First-principles data

Task: estimate the RPBE result for a single W adatom on Cu(100) with Zn in a quarter of its top layer (remark: not checked against measurements; the adatom is metastable, as it's lower once it enters or rearranges the surface; functionals disagree on its spin; the added element's arrangement is assumed).
Answer: hopping diffusion barrier E_hop along the lowest-barrier direction 0.738 eV and surface exchange barrier 0.375 eV

Q: What does r2SCAN+rVV10 give for the etch step *PH2 + *PH → *P + PH3(g) (PH3 forming from PH2 and a neighbouring PH; once the site has reacted with 3 HF) on bare InP(110) surface (1.47 nm² surface cell) (remark: not checked against measurements; a higher saddle may lie on the way; the initial surface may have a lower form; the reference surface relaxed to a lower form; the saddle covers only a later part of the step)?
A: The reaction barrier is 1.33 eV.

Q: What does LC-ωPBE-D3(BJ)/SMD//B3LYP-D4 give for the aqueous oxidation of the Ge-Ge bond of GeH2(OH)-GeH3 (a cluster model of germanium) by peracetic acid with HF (3 further explicit waters, etchant at 1 mol/L, its parts already together, multistep oxidation) (remark: this method missed its lab check; the change with temperature is unreliable; ωB97M-V's barriers for Ge and SiGe are far above those from measured etch rates)?
A: The log10(k_Eyring/s⁻¹) per bond at 80 °C with 1 mol/L pre-associated etchant is -8.5.

Q: What does r2SCAN give for the (N_O + V_O) complex in rhombohedral LaAlO₃ (charge +3, atom: O with 1 N at 1.64 Å, 1 Al at 1.84 Å and 3 La at 2.43 to 3.23 Å, 1.6 Å from the defect)?
A: The QTAIM atomic charge of O in the ground state is -1.08 e and the defect-induced change in the Bader charge on oxygen is 0.47 e.

Task: estimate the PBEsol ΔSCF on r2SCAN+rVV10 geometries result for an S atom (in C2H5S; bonded to C, and to Zn of the surface; accepting 2 H bonds from O) of reacted EtSH (split into C2H5S (on Zn) and H2O (with OH from the slab, with no bond to the surface)) on hydroxylated wurtzite ZnO(10-10), with 3.0 terminal OH, 3.0 bridging OH and 3.0 H2O per nm² (coverage 0.75 per nm²) (remark: not checked against measurements; other products may be lower).
Answer: S 2p3/2 binding energy minus that of S attached to H and C in gaseous CH3CH2SH -2.92 eV

Q: What does r2SCAN+rVV10 give for the band of the O-H stretch of weakly hydrogen-bonded OH bonded to two Al (one mode per cell) at the reacting site after the step O-MoCl4* + H2O → O-MoCl3(OH)* + HCl (earlier: MoCl5 binds at O-H and loses Cl as HCl) on hydroxylated α-Al₂O₃(0001) slab bearing 15.3 bridging OH per square nanometer of surface (cell area 1.4 nm²) (remark: such values missed their lab check in r2SCAN+rVV10; the product may have lower forms)?
A: The ν̃_harm is 3797 cm^-1 and the harmonic wavenumber after deuteration (H → D) is 2765 cm^-1.

Task: estimate the r2SCAN result for an O atom (bonded to 1 In and 2 Ga; to 2 In and 2 Ga without the defect; 2.56 Å from the defect) at interstitial H (charge -1; as a hydroxyl; nearest metals Zn at 2.4 Å, In at 2.5 Å, In at 2.5 Å, Ga at 2.7 Å and Ga at 2.7 Å) in amorphous indium gallium zinc oxide with an atomic ratio of In:Ga:Zn = 2:3:1 (remark: not checked against measurements; a learned potential made the glass; metals trap two of the electrons, and in HSE06 such forms are almost never as stable as charge +1; without the cell's charged background, about 0.2 eV higher per unit of positive charge; with the core hole its sign may differ).
Answer: O 1s XPS binding energy shift (initial-state approximation) referenced to the mean of all O sites in the defect-free film 0.45 eV and O 1s binding energy shift in the initial-state approximation, relative to the same atom without the defect -0.02 eV

Task: estimate the r2SCAN+rVV10 result for a surface Co atom (bonded to 9 Co, and to Cl of the adsorbate; level with the adsorbate-free surface's top heavy atom; one of 6 alike) beside reacted SOCl2 (split into S (on Co), O (on Co) and 2 × Cl (on Co)) on clean Co(0001) surface (adsorbed at a surface density of 1.19 × 10¹⁴ per cm²) (remark: other products may be lower).
Answer: shortest Co–Co bond 2.41 angstrom, longest Co–Co bond 2.48 angstrom and Co–Cl(ads) bond length 2.33 angstrom

Q: What does r2SCAN molecular dynamics give for a recoiling Al atom in AlN [P63mc] (wurtzite structure, bonded to 4 N, 192-atom cell at 0 K, kicked about 3° off [0001], 3° from pointing at a bonded neighbour, on a line that passes 0.1 Å from the N atom 1.9 Å ahead)?
A: The max. KE of any other atom (E_PKA = 35.7 eV) is 23.4 eV, the max. KE of any other atom (E_PKA = 42.8 eV) is 28.9 eV, the max. KE of any other atom (E_PKA = 51.4 eV) is 35.6 eV, the max. KE of any other atom (E_PKA = 61.6 eV) is 43.7 eV, the max. KE of any other atom (E_PKA = 74 eV) is 53.7 eV and the max. KE of any other atom (E_PKA = 88.7 eV) is 65.6 eV.

Task: estimate the r2SCAN-D4//ωB97X-D3(BJ) result for the gas-phase dissociative ionization e⁻ + Zr(OMe)3(OSiMe3) → Zr(OMe)2(OSiMe3) + OCH3⁺ (rearranged) + 2 e⁻ (remark: not checked against measurements).
Answer: 0 K thermochemical threshold energy 12.09 eV

Task: estimate the r2SCAN-D4//ωB97X-D3(BJ) result for the reactant complex of the gas-phase abstraction Ru(cymene)(tmm) + F → Ru(cyclo[C(CH(CH3)2)CHCHC(CH2)CHCH])(tmm) + HF (doublet; cymene: p-cymene, tmm: trimethylenemethane) (remark: not checked against measurements).
Answer: enthalpy relative to the separated reactants at 298 K -237.7 kJ mol⁻¹

Q: What does r2SCAN+rVV10 give for Pca2₁ Hf₀.₅Zr₀.₅O₂ with 3.12% Zn on cation sites, compensated by vacancies on 1.56% of O sites (εxx = εyy = 0% referred to the polar phase's (111) plane, this phase's own lowest-energy orientation, one SQS realization, Zr₁₆Hf₁₅ZnO₆₃) (remark: not checked against measurements)?
A: The computed band-gap energy (counting any defect levels) is 3.95 eV.

Task: estimate the PBEsol result for an isolated W adatom on Al(111) with 25% Zr in the top layer (remark: the same calculation in r2SCAN+rVV10 missed its lab check on metal adatoms; the adatom is metastable, as it's lower once it enters or rearranges the surface; functionals disagree on its spin; the added element's arrangement is assumed).
Answer: E_ads (vs. isolated atom, negative = bound) -4.365 eV

Task: estimate the DD-r2SCAN result for the (Hf_Ge + N_O) complex in α-quartz GeO₂ (global-minimum configuration found for each charge state) (remark: not checked against measurements).
Answer: relaxation volume for q = +1, EF at the VBM 12.6 Å³ and defect relaxation volume in charge state +1 at EF = E_CBM 20.2 Å³

Q: What does HSE06 (relaxed in HSE06) give for a substitutional fluorine impurity (F_O) in an amorphous oxide of In and Ga in the atomic ratio 1:1 (where the host O had bonds of 1.83 Å to Ga and 2.09 and 2.10 Å to In, Fermi level at the bottom of the conduction band, with respect to 1/2 F₂ and 1/2 O₂) (remark: a learned potential made the glass; not checked against measurements; one site in one model; includes a lasting rearrangement of the glass)?
A: The E_form, charge state +1 is -0.94 eV.

Q: What does RPBE give for a 5-atom Au cluster on TiN(111), with a full layer of F in the places of the next N (lowest form found, unreacted with the surface) (remark: the same calculation in r2SCAN+rVV10 missed its lab check; a larger cell may hold a lower, longer shape; rests on an intact structure that is metastable against reacting with the surface; the program warned about an electronic state; a cluster changed between flat and heaped in this method; the heaped form may be barely stable, or a saddle; an idealized termination)?
A: The E_frag (3 + 2 atoms, fragments adsorbed) is 1.83 eV.

Task: estimate the LAK on r2SCAN geometries result for In-doped MgZnO₂ (Pmc2₁) with 3.12% of the Zn sites replaced by In (6.6×10²⁰ cm⁻³) (ordered-alloy model without spin-orbit coupling, periodic arrangement of neutral dopant atoms, undoped bulk r2SCAN cell dimensions) (remark: the same calculation in HSE06 missed its lab check).
Answer: optical mass for E ∥ a in the rigid-band model of the undoped crystal at matched electron density 0.432 m0, conductivity effective mass along b for the undoped host with rigid bands filled to the same electron concentration 0.449 m0 and c-axis electron conductivity mass of the pristine host under equivalent rigid-band n-type doping 0.442 m0

Q: What does rev-vdW-DF2 give for a single Mo adatom on 3%-biaxially-tensile-strained graphene (remark: the same calculation in r2SCAN+rVV10 missed its lab check on barriers; assumes that the spin changes freely along the path; functionals disagree on its spin)?
A: The hopping diffusion barrier E_hop along the lowest-barrier direction is 0.383 eV.

Q: What does r2SCAN give for H-decorated P_C near the interface of SiO₂ on 4H-SiC(11-20) (2.1 Å into the 4H-SiC from interface 1) (remark: one site in one model; includes a wider rearrangement of the stack; not checked against measurements)?
A: The binding energy (positive if bound) relative to interstitial H 6.8 Å into the 4H-SiC, Fermi level at the VBM of 4H-SiC is 1.52 eV.

Q: What does HSE06 give for Nb on Mg's site in MgO [Fm-3m] (net spin 0 μB at charge +3 and 1 μB at charge +2)?
A: The ΔQ in the one-dimensional configuration coordinate diagram (+3/+2) is 1.10 amu^½ Å and the ΔR_max between charge states +3 and +2 is 0.10 angstrom.

Task: estimate the HSE06 on r2SCAN geometries result for GaAlAs₂ (P-4m2) at a substitutional Cd doping level of 1.4×10²¹/cm³ (12.5% of Al positions) (ordered-alloy model without spin-orbit coupling, periodic arrangement of neutral dopant atoms, undoped bulk r2SCAN cell dimensions) (remark: not checked against measurements; the mass is rough, as the band is strongly mixed).
Answer: band velocity renormalization v/v_undoped at the Fermi surface (corrected for Brillouin-zone folding) 0.97

Q: What does r2SCAN give for Al substituting for Co at the coincidence interface of Si-terminated CoSi2(111) with bcc Ta(110) (replacing cobalt 1.2 Å away from the interface, one solute atom every 1.22 nm², tantalum strained 0.5% and -1.5% to fit a 5:8 ratio of surface cells at 24.7° rotation) (remark: not checked against measurements; an idealized interface, with no sites tried inside the Ta)?
A: The segregation energy from substitutional solution in the CoSi₂ bulk (negative when the solute is bound) is -0.23 eV.

Task: estimate the r2SCAN ΔSCF on r2SCAN+rVV10 geometries result for a surface Si atom (bonded to F and 2 Si, and to F of the adsorbate; 1.5 Å below the adsorbate-free surface's top heavy atom; one of 2 alike) beside reacted SF6 (split into F4S (with no bond to the surface) and 2 × F (on Si)) on Si(100)-(2×1), with one F on each dimer atom (coverage 0.85 per nm²) (remark: its lab check passed, but had no case like this; other products may be lower).
Answer: Si 2p3/2 BE (vs. E_vac of the adsorbate-free surface, one-point calibration to experiment) 107.77 eV, Si 2p3/2 chemical shift referenced to the substrate's own Si 2p3/2 line 2.23 eV, initial-state contribution to the Si 2p3/2 core-level shift relative to the substrate peak 1.29 eV and Si 2p3/2 core-level shift from the substrate line (final-state part only) 0.94 eV

Q: What does PBEsol give for Mg diffusion along the symmetric tilt grain boundary of hcp Ru with boundary plane (11-21) and tilt axis [1-100] (remark: the same calculation in r2SCAN missed its lab check)?
A: The Em(Mg_Ru–V_Ru) along [1-100] is 1.65 eV and the Em(Mg_Ru–V_Ru) along [11-2-6] is 1.65 eV.